Computed values

r²SCAN and r²SCAN+rVV10 run on Ge2As2Se5 (P-3m1) (remark: has imaginary modes) finished: electronic permittivity = 36.5, refractive index = 6.04, birefringence = 1.880, reflectance below the gap = 0.513, electronic polarisability = 44.7 Å³ per formula unit, highest polar longitudinal frequency = 232 cm-1
r²SCAN run on MgGeB₂O₆ (R-3) finished: electronic permittivity = 3.16, ionic permittivity = 5.07, refractive index = 1.78, birefringence = 0.124, reflectance below the gap = 0.078, electronic polarisability = 8.68 Å³ per formula unit